DFT results

MACE-MPA-0 (machine-learned potential) run on Ti6GeSb (space group Pm-3) finished: Voigt–Reuss–Hill shear modulus = 53.57 GPa, modulus of elasticity (Hill average) = 140.4 GPa, c11 = 209.7 GPa, c12 = 79.99 GPa, c44 = 47.15 GPa, Hill-averaged Poisson ratio = 0.310
MACE-MPA-0 (machine-learned potential) run on TiAlV2Pd12 (space group I4/mmm) finished: Voigt–Reuss–Hill shear modulus = 82.42 GPa, modulus of elasticity (Hill average) = 213.8 GPa, c11 = 305.2 GPa, c12 = 85.48 GPa, c13 = 136.2 GPa, c33 = 253.1 GPa
PET-OMat-S (machine-learned potential) run on trigonal Hf2WSi3C6 (space group P3m1, No. 156) finished: Voigt–Reuss–Hill shear modulus = 64.51 GPa, modulus of elasticity (Hill average) = 172.9 GPa, c11 = 298.8 GPa, c12 = 110.4 GPa, c13 = 114.9 GPa, c33 = 346.9 GPa
PBEsol run on CsK5As2 (space group P3m1), on the lattice of CsK5P2 finished: Voigt–Reuss–Hill shear modulus = 7.36 GPa, modulus of elasticity (Hill average) = 19.39 GPa, c11 = 29.89 GPa, c12 = 16.14 GPa, c13 = 7.82 GPa, c33 = 36.04 GPa
SevenNet-l3i5 (machine-learned potential) run on Cr3Si-type Ti3Pt finished: Voigt–Reuss–Hill shear modulus = 40.88 GPa, modulus of elasticity (Hill average) = 113.0 GPa, c11 = 235.3 GPa, c12 = 121.4 GPa, c44 = 32.68 GPa, Hill-averaged Poisson ratio = 0.382
PET-MAD-S 1.6 (machine-learned potential) run on Hg5ZnSe3Te3 (space group P3m1) finished: Voigt–Reuss–Hill shear modulus = 13.57 GPa, modulus of elasticity (Hill average) = 36.84 GPa, c11 = 60.62 GPa, c12 = 35.44 GPa, c13 = 28.97 GPa, c33 = 81.60 GPa
MACE-MPA-0 (machine-learned potential) run on monoclinic Au3GaSbBi (space group P21/m, No. 11) finished: Voigt–Reuss–Hill shear modulus = 12.90 GPa, modulus of elasticity (Hill average) = 35.98 GPa, Hill-averaged Poisson ratio = 0.394, vL (polycrystal) = 2.482 km s⁻¹, polycrystalline transverse sound velocity = 1.036 km s⁻¹, elastic Debye temperature θD = 123.0 K
PBEsol run on monoclinic strontium niobium oxide (Sr2Nb2O7) (space group C2/m, No. 12) finished: Voigt–Reuss–Hill shear modulus = 23.36 GPa, modulus of elasticity (Hill average) = 64.13 GPa, Hill-averaged Poisson ratio = 0.373, vL (polycrystal) = 5.331 km s⁻¹, polycrystalline transverse sound velocity = 2.400 km s⁻¹
MACE-MPA-0 (machine-learned potential) run on trigonal Ga3Al3N4As2 (space group P3m1, No. 156) finished: Voigt–Reuss–Hill shear modulus = 49.28 GPa, modulus of elasticity (Hill average) = 129.4 GPa, c11 = 173.8 GPa, c12 = 75.50 GPa, c13 = 82.96 GPa, c33 = 217.8 GPa
MACE-MPA-0 (machine-learned potential) run on tetragonal intermetallic Ni4Ru5Cu (space group P4/mmm, No. 123) finished: Voigt–Reuss–Hill shear modulus = 100.0 GPa, modulus of elasticity (Hill average) = 264.3 GPa, c11 = 366.3 GPa, c12 = 193.5 GPa, c13 = 201.0 GPa, c33 = 302.9 GPa
PET-OMat-S (machine-learned potential) run on Hf2FeCd (space group P4/mmm) finished: Voigt–Reuss–Hill shear modulus = 26.60 GPa, modulus of elasticity (Hill average) = 73.55 GPa, c11 = 162.2 GPa, c12 = 47.89 GPa, c13 = 100.1 GPa, c33 = 122.2 GPa
PET-OMat-S (machine-learned potential) run on tetragonal barium silicide (Ba5Si) (space group P4/mmm, No. 123) finished: Voigt–Reuss–Hill shear modulus = 6.97 GPa, modulus of elasticity (Hill average) = 17.22 GPa, c11 = 28.73 GPa, c12 = 2.93 GPa, c13 = 5.64 GPa, c33 = 14.74 GPa
SevenNet-0 (machine-learned potential) run on trigonal copper uranium fluoride (Cu2UF6) (space group P321, No. 150) finished: Voigt–Reuss–Hill shear modulus = 7.35 GPa, modulus of elasticity (Hill average) = 21.26 GPa, c11 = 64.72 GPa, c12 = 59.95 GPa, c13 = 64.46 GPa, c33 = 121.5 GPa
PBEsol run on trigonal BaSrTe2O8 (space group P-3m1, No. 164) finished: Voigt–Reuss–Hill shear modulus = 10.27 GPa, modulus of elasticity (Hill average) = 28.67 GPa, c11 = 64.36 GPa, c12 = 42.87 GPa, c13 = 32.20 GPa
r2SCAN run on tetragonal Ca4SbS2Cl (space group I4/mmm, No. 139), lattice parameters set to Ca4AsS2Cl values finished: Voigt–Reuss–Hill shear modulus = 36.66 GPa, modulus of elasticity (Hill average) = 91.66 GPa, c11 = 152.4 GPa, c12 = 22.34 GPa, c13 = 21.34 GPa
SevenNet-0 (machine-learned potential) run on trigonal cesium scandium zinc fluoride (CsScZnF6) (space group P312, No. 149) finished: Voigt–Reuss–Hill shear modulus = 10.83 GPa, modulus of elasticity (Hill average) = 28.75 GPa, c11 = 62.06 GPa, c12 = 34.89 GPa, c13 = 16.13 GPa, c33 = 26.43 GPa